DFT results

OFR2 gives PtPd3Te2Se6 (P1) a density of states within about 0.4 eV of the Fermi energy of 0.403 states/eV per atom.

GAM gives neutral Cu on the Te site in a sheet of Cu2TeCl6 (pure-element reservoirs, 36-atom supercell) (remark: doubtful: it includes the strain energy of another functional's geometry) a formation energy of 1.17 eV.

DFT (r2SCAN) predicts that Ni6GeTe2 (No. 107) has an elastic stiffness c33 of 170.5 GPa, an elastic stiffness c44 of 67.71 GPa, a ν (Hill average) of 0.328, a v_L (polycrystal) of 4.645 km/s, a shear sound speed (polycrystalline) of 2.350 km/s and an elastic Debye temperature θ_D of 322.6 K.

PBEsol+DMFT gives Rh substituting for Si in orthorhombic SiS2 (Ibam) (25% Rh) a max. long-lived d moment (PM state) of 0.569 μB and a largest instantaneous d-shell magnetic moment of 1.331 μB.

GFN1-xTB (tight binding) gives a neutral Si vacancy (site 5 of 5) in SnSi5C4Ge2 (Pmm2) (48-atom cell) a density of states within about 0.4 eV of the Fermi energy of 0.068 states/eV per atom.

DFT (r2SCAN) gives V4AuSiC2(11-20) (No. 187) (film thickness 7.3 Å) a calculated electronic band gap of 0.00 eV.

DFT (PBEsol) gives a neutral vacancy on the O sublattice (site 3 of 4) in CdTiO3 (cadmium metatitanate) (No. 26) (pure-element reservoirs, 40-atom supercell) a formation energy of 4.30 eV.

PET-OMAD-S (machine-learned potential) gives Cl substituting for Te (site 4 of 4) in Hg3Zn5S4Te4 (No. 6) (1-in-8 replacement) a substitution energy E_sub of -0.42 eV.

hybrid DFT (HSE06) gives MgPtAgGa(1 1 0) (No. 216) (film thickness 11.1 Å) (remark: doubtful: it includes the strain energy of another functional's geometry) a surface energy γ of 0.89 J m⁻².

SG4 predicts that Ta2MoCo(1 1 0) (No. 123) (film thickness 8.9 Å) has a density of states within about 0.2 eV of the Fermi energy of 0.832 states/eV per atom.

DFT (r2SCAN) predicts that Ag3TeSe4 (No. 31) has a lattice parameter a of 8.788 Å, a unit-cell edge length b of 7.290 Å, a lattice parameter c of 6.987 Å, a mass per unit volume of 5.692 g cm⁻³, an average distance from each atom to its closest neighbor of 2.605 Å and a min. internuclear distance of 2.591 Å.

DFT (PBEsol) gives a neutral vacancy on the Mg sublattice in MgSc2Zn (No. 99) (pure-element reservoirs, 32-atom supercell) a formation energy of 1.74 eV.

DFT (r2SCAN) gives HfTiWGe6 (No. 3) a lattice parameter a of 4.947 Å, a unit-cell edge length b of 6.777 Å and a lattice parameter c of 4.955 Å.

rVV10 predicts that HfTiPt2Se8 (No. 5) has a Hill shear modulus of 17.06 GPa, an isotropic Young's modulus in the Voigt–Reuss–Hill (VRH) scheme of 44.28 GPa and a ν (Hill average) of 0.297.

DFT (r2SCAN) gives Hf substituting for Ta in K3Ta2BiO9 (No. 164) (1-in-4 replacement) (remark: doubtful: the moment doesn't fit the electron count, so bands are partly filled on this k-mesh) a M_tot per cell of 0.518 μB and a largest local magnetic moment (spin contribution) of 0.067 μB.

hybrid DFT (HSE06) predicts that the (3 1 1) surface plane of NiSi2 (nickel disilicide) (No. 225) (film thickness 14.6 Å) has a work function φ of 5.00 eV. Experiment gives NiSi2 (Fm-3m) a work function of 5.03 eV.

PET-OMat-S (machine-learned potential) predicts that Ir2RhAl8(0 0 1) (No. 71) (film thickness 17.1 Å) has a surface energy γ of 1.69 J m⁻².

DFT (PBEsol) gives Rb substituting for K (3-fold site) in K7NbAs4 (No. 31) (1-in-14 replacement) a substitution energy E_sub of 0.05 eV.

DFT (PBEsol) gives a (10-10) film of Sc3Ir2In3 (slab thickness of about 13 Å, indexed in the ordered cell, Sc atoms nearest the surface replaced with Hf) an average distance from each atom to its closest neighbor of 2.719 Å, a vertical distance between the top and bottom atoms of 11.42 Å and a separation between a replacement atom and the closest atom in the rest of the thin film of 2.544 Å.

DFT (r2SCAN) gives vanadium substituting for Al in Pt3Al (No. 127) (1-in-8 replacement) a density of states within about 0.4 eV of the Fermi energy of 0.522 states/eV per atom.

DFT (r2SCAN) predicts that K2VBr6(0 0 1) (No. 12) (film thickness 11.8 Å) has an ionization potential of 6.15 eV.

OFR2 predicts that Ti4AuC2As (No. 187) has a density of states within about 0.4 eV of the Fermi energy of 0.641 states/eV per atom.

HISS predicts that La2CoAlO6(11-20) (No. 148) (film thickness 10.7 Å) has an electron affinity (EA) of 3.45 eV.

DFT (r2SCAN) predicts that a neutral Zn-on-Al antisite (site 3 of 3) in Ca2PdZn3Al4 (P-4m2) (30-atom cell) (remark: doubtful) has a density of states within about 0.4 eV of the Fermi energy of 0.438 states/eV per atom.